Calculated properties

1. Cu2AgAsTe4 [I-4, #82]: r2SCAN+rVV10 shear elastic modulus 16 GPa, Young's modulus (Y) 43 GPa
2. Rh3Sm2Ge [R-3m, #166]: r2SCAN meta-GGA shear elastic modulus 50 GPa, Young's modulus (Y) 134 GPa
3. Hf3SiO8 [P-43m, #215]: r2SCAN+rVV10 shear elastic modulus 103 GPa, Young's modulus (Y) 272 GPa
4. CdMg2Y3 [P-3m1, #164]: r2SCAN meta-GGA shear elastic modulus 28 GPa, Young's modulus (Y) 70 GPa
5. CdHg2Se2S [Cmc2_1, #36]: r2SCAN+rVV10 shear elastic modulus 13 GPa, Young's modulus (Y) 37 GPa
6. In4PbTe7 [Pmn2_1, #31]: r2SCAN+rVV10 shear elastic modulus 9 GPa, Young's modulus (Y) 23 GPa
7. Ag2CdSnTe3Se [Cm]: r2SCAN+rVV10 shear elastic modulus 12 GPa, Young's modulus (Y) 34 GPa
8. Ni8Co [I4/mmm, #139]: r2SCAN+rVV10 shear elastic modulus 115 GPa, Young's modulus (Y) 297 GPa
9. pavonite (Bi3AgS5): r2SCAN+rVV10 shear elastic modulus 20 GPa, Young's modulus (Y) 53 GPa
10. SnHgCu2Se4 [I-4, #82]: r2SCAN+rVV10 shear elastic modulus 21 GPa, Young's modulus (Y) 57 GPa
11. AgHf2N [Cmcm, #63]: r2SCAN meta-GGA shear elastic modulus 75 GPa, Young's modulus (Y) 195 GPa
12. Sr24FeIr7O48 [P-1]: r2SCAN meta-GGA shear elastic modulus 47 GPa, Young's modulus (Y) 123 GPa
13. MgKSb [P6_3/mmc, #194]: r2SCAN+rVV10 shear elastic modulus 18 GPa, Young's modulus (Y) 42 GPa
14. Be2CuRu [P4/mmm, #123]: r2SCAN meta-GGA shear elastic modulus 116 GPa, Young's modulus (Y) 291 GPa
15. Cu15Ni2Y2 [R-3m, #166]: r2SCAN meta-GGA shear elastic modulus 57 GPa, Young's modulus (Y) 149 GPa
16. Ni3Gd4C5 [C2/m, #12]: r2SCAN meta-GGA shear elastic modulus 53 GPa, Young's modulus (Y) 138 GPa